Simulation summary

crystal & space group & case & method & result \\
\hline
BaTe2O7 & Imma & - & DFT-r2SCAN & ρ_calc 5.76 g/cm^3; energy above the convex hull of competing phases 70 meV per atom; crystal binding energy relative to isolated atoms 4.13 eV/atom \\
NaAlS2 & R-3m & compare: structure & RPBE against the same structure & DFT-RPBE total energy minus that of the lower structure reported for this attempt 84 meV per atom \\
HfNb3B4 & Pmm2 & - & DFT-r2SCAN & E_f -0.84 eV/atom \\
Tl2AgVO4 & P21/m & - & r2SCAN+rVV10 & magnetization M 0.00 Bohr magnetons per atom \\